lutetium hafnate (Cm, No. 8) by PBE → magnetic moment per atom 0.00 Bohr magnetons per atom
TiWNi2B2 (Pmn21) by r2SCAN → magnetic moment per atom 0.00 Bohr magnetons per atom
CrRuIrGe (F-43m, No. 216) by PBE → magnetic moment per atom 0.75 Bohr magnetons per atom
sodium thallide (P6_3/mmc, No. 194) by r2SCAN → magnetic moment per atom 0.00 Bohr magnetons per atom
CoMo3N4 (P-3m1, No. 164) by PBE → magnetic moment per atom 0.00 Bohr magnetons per atom
silver tantalate (R-3c, No. 167) by r²SCANh → magnetic moment per atom 0.00 Bohr magnetons per atom
Mg2(OH)3Br (P2_1/m, No. 11) by PBE → magnetic moment per atom 0.00 Bohr magnetons per atom
Li2USe2 (I4/mmm) by PBE → magnetic moment per atom 0.74 Bohr magnetons per atom
NaAlS2 (R-3m) by r2SCAN → magnetic moment per atom 0.00 Bohr magnetons per atom
Li3Si (P6_3/mmc, No. 194) by r2SCAN → magnetic moment per atom 0.00 Bohr magnetons per atom
MnV2Br6 (Pnn2) by r²SCAN+rVV10 (remark: the magnetic order is undecided) → magnetic moment per atom 0.00 Bohr magnetons per atom
CuFe2S3 (Imm2, No. 44) by r2SCAN → magnetic moment per atom 0.00 Bohr magnetons per atom
Rb2LiGaF6 (Fm-3m, No. 225) by r²SCAN+rVV10 → magnetic moment per atom 0.00 Bohr magnetons per atom
Na2CoGeO4 (Pmn2_1, No. 31) by r²SCAN+U (remark: the magnetic order is undecided) → magnetic moment per atom 0.38 Bohr magnetons per atom
CrSbF8 (C2/c, No. 15) by r²SCAN+U (remark: the magnetic order is undecided) → magnetic moment per atom 0.30 Bohr magnetons per atom
VFe3 (Immm, No. 71) by r2SCAN → magnetic moment per atom 1.39 Bohr magnetons per atom
yttrium oxytungstate (C2/m, No. 12) by r2SCAN → magnetic moment per atom 0.00 Bohr magnetons per atom
PrIrSi3 (I4mm, No. 107) by PBE (remark: 4f moments left out) → magnetic moment per atom 0.00 Bohr magnetons per atom
Rb2CrO3 (Cmcm, No. 63) by r²SCAN+U → magnetic moment per atom 0.00 Bohr magnetons per atom
Gd2Re2Al (Immm) by r2SCAN → magnetic moment per atom 2.84 Bohr magnetons per atom
C54 RuAl2 by r2SCAN → magnetic moment per atom 0.00 Bohr magnetons per atom
HgPd2F6 (Pmn2_1, No. 31) by r2SCAN → magnetic moment per atom 0.00 Bohr magnetons per atom
Cs2MnPdF6 (Fm-3m) by r2SCAN → magnetic moment per atom 0.30 Bohr magnetons per atom
LiCl·6H2O (C2, No. 5) by r²SCAN+D3 → magnetic moment per atom 0.00 Bohr magnetons per atom